Calculated properties

compound & symmetry & case & method & remark & result \\
\hline
CuAu-ordered GaAlAs$_{2}$ & - & interstitial Fe (Fe$_\text{i}$), atomically ordered alloy & DFT-HSE06 & a lower state may be missing; less sure for a partly filled d or f shell; this method missed its lab check & transition level above valence band (+1/0) 1.64 eV; transition level below conduction band (+1/0) 0.20 eV \\
alpha-arsenic triselenide & - & Ni replacing As (Ni$_\text{As}$), 4e Wyckoff site, 3 Se neighbours, mean distance 2.42 Å & DFT-HSE06 & less sure for a partly filled d or f shell; this method missed its lab check & transition level above valence band (+1/0) 0.12 eV; transition level below conduction band (+1/0) 1.92 eV; transition level above valence band (0/-1) 0.53 eV; transition level below conduction band (0/-1) 1.51 eV \\
HfSiO$_{4}$ (hafnium silicate) & I4$_{1}$/amd, No. 141 & interstitial Pd (Pd$_\text{i}$) & G0W0@r2SCAN + r2SCAN relaxation energies & a lower state may be missing; less sure for a partly filled d or f shell; the host's gap may be too narrow; not converged with the cell's size; not checked against measurements & transition level above valence band (+2/+1) 2.53 eV; transition level above valence band (+1/0) 3.87 eV; transition level above valence band (0/-2) 6.09 eV \\
alpha-alumina & - & C-Ge pair (C$_\text{O}$–Ge$_\text{Al}$), lowest-energy configuration for each charge state & DFT-r2SCAN & not checked against measurements & transition level above valence band (+1/0) 2.00 eV; pressure coefficient of the transition level's height above the valence band (+1/0) 1 meV/GPa; pressure coefficient of the transition level's depth below the conduction band (+1/0) 49 meV/GPa \\
B-tantalum pentoxide & C2/c, No. 15 & Ti replacing Ta (Ti$_\text{Ta}$) & DD-RSH-CAM & less sure for a partly filled d or f shell; this method missed its lab check & transition level above valence band (+1/-1) 1.76 eV; transition level below conduction band (+1/-1) 3.88 eV \\
luzonite Ga3AlAs4 & P-43m & Sb on Ga's site, an ordered alloy & DD-RSH-CAM & - & transition level above valence band (+2/+1) 0.88 eV; transition level below conduction band (+2/+1) 1.01 eV; transition level above valence band (+1/0) 1.25 eV; transition level below conduction band (+1/0) 0.64 eV \\
Ga$_{3}$AlP$_{4}$ (gallium aluminum phosphide) & P-43m, No. 215 & interstitial Mo (Mo$_\text{i}$), atomically ordered alloy & G0W0@r2SCAN + r2SCAN relaxation energies & a lower state may be missing; less sure for a partly filled d or f shell; not converged with the cell's size; not checked against measurements & transition level above valence band (+1/0) 1.12 eV \\
orthorhombic strontium bismuth tantalate & Cmc2$_{1}$, No. 36 & Ir replacing Ta (Ir$_\text{Ta}$) & DFT-HSE06 & spin-orbit coupling matters here, and is left out; less sure for a partly filled d or f shell; the host's gap is unsure & transition level above valence band (+1/0) 1.18 eV; transition level below conduction band (+1/0) 2.58 eV; transition level above valence band (0/-1) 1.99 eV; transition level below conduction band (0/-1) 1.77 eV; transition level above valence band (-1/-2) 2.28 eV; transition level below conduction band (-1/-2) 1.48 eV \\
cubic strontium titanate & Pm-3m, No. 221 & Rh replacing Sr (Rh$_\text{Sr}$) & DD-RSH-CAM & less sure for a partly filled d or f shell & transition level above valence band (+3/+2) 0.38 eV; transition level below conduction band (+3/+2) 3.88 eV; transition level above valence band (+2/+1) 1.14 eV; transition level below conduction band (+2/+1) 3.13 eV \\
ScAl7N8 & Cm & interstitial Pd, an ordered alloy & DD-RSH-CAM & a lower state may be missing; less sure for a partly filled d or f shell; this method missed its lab check & transition level above valence band (+4/+2) 0.68 eV; transition level below conduction band (+4/+2) 5.32 eV; transition level above valence band (+2/+1) 1.73 eV; transition level below conduction band (+2/+1) 4.27 eV \\
Zn4SeS3 & P-43m & Sn on Se's site, an ordered alloy & DFT-HSE06 & the host's gap may be too narrow & transition level above valence band (+4/+1) 0.78 eV; transition level below conduction band (+4/+1) 2.25 eV; transition level above valence band (+1/0) 1.47 eV; transition level below conduction band (+1/0) 1.56 eV; transition level above valence band (0/-1) 2.09 eV; transition level below conduction band (0/-1) 0.94 eV \\
monoclinic hafnium oxide & P2$_{1}$/c, No. 14 & Ba-Ta pair (Ba$_\text{Hf}$–Ta$_\text{Hf}$), spin-polarized, total moment 1 μB at charge state -2 and 2 μB at charge state -3 & DFT-HSE06 & the spin is unsure; the pair isn't bound at some charges & transition level above valence band (-2/-3) 5.65 eV; transition level below conduction band (-2/-3) 0.07 eV \\
bixbyite yttrium oxide & - & vanadium replacing Y, 6-coordinate Y site, mean Y–O bond length 2.28 Å, spin-only moments 1 μB (charge +3) and 0 μB (charge +2) & DFT-HSE06 & the host itself traps this carrier about as well & transition level above valence band (+3/+2) 0.29 eV; transition level below conduction band (+3/+2) 5.37 eV \\
interstitial Ni in amorphous Si$_{2}$N$_{2}$O & - & ground-state site in each structural model, averaged over models & HSE06 on r2SCAN geometries & not checked against measurements; a learned potential made the glass; the guest binds to a flaw of the glass in some cells & transition level above valence band (+2/+1) 0.99 eV; transition level above valence band (+1/0) 2.22 eV \\
an extra Rh atom in borosilicate glass with four B to 15 Si & - & mean over cells' lowest sites & PBEsol on r2SCAN geometries & not checked against measurements; the glass is a bond-switching model & transition level above valence band (+2/+1) 0.69 eV; transition level above valence band (+1/0) 2.22 eV; transition level above valence band (0/-1) 3.49 eV \\
ZrSiO$_{4}$ (zirconium silicate) & I4$_{1}$/amd, No. 141 & Cr replacing Si (Cr$_\text{Si}$) & G0W0@r2SCAN + r2SCAN relaxation energies & less sure for a partly filled d or f shell; the host's gap may be too narrow; not converged with the cell's size; not checked against measurements & transition level above valence band (+2/+1) 1.77 eV \\
quartz (silica) & P3$_{2}$21, No. 154 & Ga-Li pair (Ga$_\text{Si}$–Li$_\text{i}$), lowest-energy configuration for each charge state & HSEsol & not checked against measurements & transition level above valence band (+1/0) 0.31 eV; pressure coefficient of the transition level's height above the valence band (+1/0) 23 meV/GPa; pressure coefficient of the transition level's depth below the conduction band (+1/0) 81 meV/GPa \\
BiSbTe3 & P2/m & Pb on Bi's site, an ordered alloy & HSE06 + a hydrogenic model with r2SCAN's band mass & an unsure finite-size correction; spin-orbit coupling matters here, and is left out; this method missed its lab check & transition level above valence band (0/-1) 0.00 eV; transition level below conduction band (0/-1) 0.63 eV \\
B1 lead selenide & - & In replacing Pb (In$_\text{Pb}$) & DD-RSH-CAM & spin-orbit coupling matters here, and is left out; a charge may not be stable; this method missed its lab check & transition level above valence band (+1/-1) 0.46 eV; transition level below conduction band (+1/-1) 0.08 eV \\
wurtzite gallium nitride & P6$_{3}$mc, No. 186 & Li-Zn pair (Li$_\text{Ga}$–Zn$_\text{Ga}$), lowest-energy configuration for each charge state & DFT-HSE06 & the pair may not be bound; not checked against measurements & transition level above valence band (-2/-3) 2.04 eV; pressure coefficient of the transition level's height above the valence band (-2/-3) 3 meV/GPa; pressure coefficient of the transition level's depth below the conduction band (-2/-3) 35 meV/GPa \\
MgZn3Se4 & P-43m & As on Mg's site, an ordered alloy & G0W0@r2SCAN + r2SCAN relaxation energies & the host's gap may be too narrow; not converged with the cell's size; not checked against measurements & transition level above valence band (+2/+1) 0.54 eV; transition level above valence band (+1/0) 2.22 eV; transition level above valence band (0/-1) 2.47 eV \\
interstitial Ti in amorphous Si$_{3}$N$_{4}$ & - & ground-state site in each structural model, averaged over models & HSE06 on r2SCAN geometries & not checked against measurements; a learned potential made the glass; the guest binds to a flaw of the glass in some cells; inside a band & transition level above valence band (+4/+3) -0.13 eV \\
cubic zinc telluride & - & Ni replacing Zn (Ni$_\text{Zn}$), lowest-energy configuration for each charge state & DD-r2SCAN & not checked against measurements & transition level above valence band (0/-1) 1.26 eV; pressure coefficient of the transition level's height above the valence band (0/-1) -32 meV/GPa; pressure coefficient of the transition level's depth below the conduction band (0/-1) 138 meV/GPa \\
Si-for-Ge substitution in suspended single-layer GeSe with puckered (phosphorene-like) structure & - & - & dielectric-dependent range-separated hybrid r2SCAN & an unsure charge correction; such values missed their lab check & transition level above valence band (+2/+1) -0.03 eV; transition level below conduction band (+2/+1) 2.69 eV; transition level relative to the vacuum level (+2/+1) -5.55 eV; transition level above valence band (0/-2) 2.20 eV; transition level below conduction band (0/-2) 0.45 eV; transition level relative to the vacuum level (0/-2) -3.31 eV \\
MgZn$_{7}$Se$_{8}$ (magnesium zinc selenide) & F-43m, No. 216 & interstitial Cl (Cl$_\text{i}$), atomically ordered alloy & DFT-HSE06 & a lower state may be missing; the host's gap may be too narrow; this method missed its lab check & transition level above valence band (+1/-1) 1.40 eV; transition level below conduction band (+1/-1) 1.10 eV \\
rutile SnO2 & P42/mnm & Al on Sn's site next to Sb on Sn's site, in its lowest form at each charge & DD-r2SCAN & its two charges lie on unlike sites or axes; not checked against measurements & transition level above valence band (+1/0) 1.06 eV; pressure coefficient of the transition level's height above the valence band (+1/0) -6 meV/GPa; pressure coefficient of the transition level's depth below the conduction band (+1/0) 60 meV/GPa \\
MgZnSe$_{2}$ (magnesium zinc selenide) & P-4m2, No. 115 & interstitial O (O$_\text{i}$), atomically ordered alloy & DFT-HSE06 & a lower state may be missing; the host's gap may be too narrow; this method missed its lab check & transition level above valence band (+1/0) 0.20 eV; transition level below conduction band (+1/0) 2.74 eV; transition level above valence band (0/-2) 1.96 eV; transition level below conduction band (0/-2) 0.98 eV \\
zinc-blende ZnSe & - & Pb replacing Zn (Pb$_\text{Zn}$), spin-polarized, total moment 1 μB at charge state +1 and 0 μB at charge state 0 & DD-r2SCAN & - & transition level above valence band (+1/0) 1.05 eV; transition level below conduction band (+1/0) 1.76 eV \\
an extra Sn atom in organosilicate glass (SiCOH) with one methyl group to three Si & - & mean over cells' lowest sites & r2SCAN+rVV10 on r2SCAN geometries & not checked against measurements; the glass is a bond-switching model & transition level above valence band (+2/+1) 2.10 eV; transition level above valence band (+1/0) 2.94 eV \\
quartz-type germanium dioxide & - & Au replacing Ge (Au$_\text{Ge}$) & r2SCAN with HSE06 band edges & spin-orbit coupling matters here, and is left out; less sure for a partly filled d or f shell; the host's gap may be too narrow & transition level above valence band (0/-1) 2.60 eV; transition level below conduction band (0/-1) 2.89 eV \\
Ni on W's site beside an adatom of H in free-standing monolayer 2H-WS2 & - & - & r2SCAN+rVV10+SOC & such values missed their lab check & transition level above valence band (+1/0) 0.14 eV; transition level below conduction band (+1/0) 1.57 eV; transition level relative to the vacuum level (+1/0) -5.58 eV; transition level above valence band (0/-1) 1.09 eV; transition level below conduction band (0/-1) 0.62 eV; transition level relative to the vacuum level (0/-1) -4.64 eV \\
zinc-blende AlAs & F-43m & vanadium (V, which isn't a vacancy) on Al's site, net spin 2 μB at charge 0 and 3 μB at charge -1 & DFT-r2SCAN & this method missed its lab check & transition level above valence band (0/-1) 1.61 eV; transition level below conduction band (0/-1) 0.20 eV \\